Computed values

At the RPBE on rescaled rev-vdW-DF2 geometries level, outward diffusion of O at the Si-terminated hexagonal MoSi2(10-11) surface (1.4 O atoms/nm², from its most stable site 2.15 to 4.3 Å deep to that up to 2.15 Å deep) (remark: not checked against measurements; not the effective barrier, as the route passes a lower minimum that would trap the atom) shows an energy of the saddle point relative to the starting site (without zero-point energy) of 0.41 eV.

According to r²SCAN+rVV10 on rescaled rev-vdW-DF2 geometries, migration of atomic fluorine out toward the Al-terminated (001) face of θ-phase CuAl2 (the most weakly bound atom of an adsorbed layer of 5.5 F atoms/nm² (4 per cell), with the others left on the surface, from its most stable site 2.15 to 5 Å deep to that up to 2.15 Å deep) (remark: not checked against measurements; not the effective barrier, as the route passes a lower minimum that would trap the atom) has an energy of the saddle point relative to the starting site (without zero-point energy) of 1.55 eV.

According to BEEF-vdW on rescaled rev-vdW-DF2 geometries, outward diffusion of B at the Ni/Si-terminated NiSi(010) surface (axes b < a < c, 1.7 B atoms/nm², from its most stable site 2.15 to 4.3 Å deep to that up to 2.15 Å deep) (remark: not checked against measurements; the saddle leads to a state with a displaced host atom; not the effective barrier, as the route passes a lower minimum that would trap the atom) has an energy of the saddle point relative to the starting site (without zero-point energy) of 0.30 eV.

According to rev-vdW-DF2, H diffusion toward the bulk at the Ru(0001) surface (the most weakly bound atom of an adsorbed layer of 15.7 H atoms/nm² (9 per cell), with the others left on the surface, from its most stable site up to 2.15 Å deep to that 2.15 to 4.3 Å deep) (remark: not checked against measurements; not the effective barrier, as the route passes a lower minimum that would trap the atom) has an energy of the saddle point relative to the starting site (without zero-point energy) of 0.63 eV.

At the r²SCAN+rVV10 on rescaled rev-vdW-DF2 geometries level, O diffusion toward the bulk at the Ir(111) surface (the most weakly bound atom of an adsorbed layer of 15.5 O atoms/nm² (9 per cell), with the others left on the surface, from its most stable site up to 2.15 Å deep to that 2.15 to 4.3 Å deep) (remark: not checked against measurements; metastable, as a structure with a displaced host atom lies lower; a lower route may have been missed; the saddle leads to a state with a displaced host atom; not the effective barrier, as the route passes a lower minimum that would trap the atom) shows an energy of the saddle point relative to the starting site (without zero-point energy) of 3.35 eV.

According to rev-vdW-DF2, outward diffusion of N at the Al/Rh-terminated RhAl(110) surface (the most weakly bound atom of an adsorbed layer of 5.3 N atoms/nm² (4 per cell), with the others left on the surface, from its most stable site up to 2.15 Å deep to that on the surface) (remark: not checked against measurements; the highest saddle may be that of a move along the surface; not the effective barrier, as the route passes a lower minimum that would trap the atom) has an energy of the saddle point relative to the starting site (without zero-point energy) of 0.55 eV.

At the rev-vdW-DF2 level, P diffusion into the Co/Si-terminated CoSi2(110) surface (1.2 P atoms/nm², from its most stable site up to 2.15 Å deep to that 2.15 to 4.3 Å deep) (remark: not checked against measurements; the saddle leads to a state with a displaced host atom; not the effective barrier, as the route passes a lower minimum that would trap the atom) shows an energy of the saddle point relative to the starting site (without zero-point energy) of 0.08 eV.

According to RPBE on rescaled rev-vdW-DF2 geometries, upward diffusion of subsurface fluorine at the Co/Si-terminated (100) facet of CoSi (1.3 F atoms/nm², from its most stable site 2.15 to 4.3 Å deep to that up to 2.15 Å deep) (remark: not checked against measurements; the saddle leads to a state with a displaced host atom; not the effective barrier, as the route passes a lower minimum that would trap the atom) has an energy of the saddle point relative to the starting site (without zero-point energy) of 0.02 eV.

According to r²SCAN+rVV10 on rescaled rev-vdW-DF2 geometries, subsurface O migration toward the Si-terminated (111) surface of TiSi2 (C54) (axes a < b < c, the most weakly bound atom of an adsorbed layer of 4.4 O atoms/nm² (3 per cell), with the others left on the surface, from its most stable site 2.15 to 4.3 Å deep to that up to 2.15 Å deep) (remark: not checked against measurements; the clean surface is partly reconstructed; not the effective barrier, as the route passes a lower minimum that would trap the atom) has an energy of the saddle point relative to the starting site (without zero-point energy) of 0.54 eV.

At the r²SCAN+rVV10 on rescaled rev-vdW-DF2 geometries level, O migration (outward) at NbSi2(10-12) (Si termination) (the most weakly bound atom of an adsorbed layer of 4.9 O atoms/nm² (5 per cell), with the others left on the surface, from its most stable site up to 2.15 Å deep to that on the surface) (remark: not checked against measurements; a lower route may have been missed; the saddle leads to a state with another adatom moved; not the effective barrier, as the route passes a lower minimum that would trap the atom) shows an energy of the saddle point relative to the starting site (without zero-point energy) of 0.41 eV.

At the rev-vdW-DF2 level, upward diffusion of subsurface phosphorus at the Si/Ti-terminated (210) facet of TiSi (axes b < c < a, 1.0 P atoms/nm², from its most stable site up to 2.15 Å deep to that on the surface) (remark: not checked against measurements; metastable, as a structure with a displaced host atom lies over 1 eV lower; a lower route may have been missed; the saddle leads to a state with a displaced host atom; not the effective barrier, as the route passes a lower minimum that would trap the atom) shows an energy of the saddle point relative to the starting site (without zero-point energy) of 0.16 eV.